First-principles data

Formula	Case	Functional	Remark	Shortest cell length [Å]	Intermediate lattice parameter [Å]	Longest lattice parameter [Å]	V/Z [Å³]	Greatest distance of any atom from its ideal site [Å]
KTaO₃ in the ilmenite (FeTiO3-type) structure	SG R-3, σij = 0	r2SCAN+rVV10	not checked against measurements; the ilmenite-type cell's phonons weren't tested	5.428	5.428	17.615	74.91	0.26
anatase TiO2 with 1 Ca for Ti and 1 O vacancy in 16 formula units	lowest arrangement found, stress-free, space group Pm	r2SCAN+rVV10	not checked against measurements	3.777	3.789	9.792	35.03	0.59
(Ga, H) co-doped anatase TiO₂ (2 Ga_Ti + 2 H_i in 8 f.u.)	most favorable arrangement found, P21 symmetry, no external stress	r2SCAN+rVV10	not checked against measurements	3.745	3.745	9.683	33.94	0.59
(Y, H) co-doped anatase TiO₂ (2 Y_Ti + 2 H_i in 8 f.u.)	most favorable arrangement found, P1 symmetry, no external stress	r2SCAN+rVV10	not checked against measurements; the anatase cell is partly reconstructed	3.597	3.805	10.919	36.84	1.45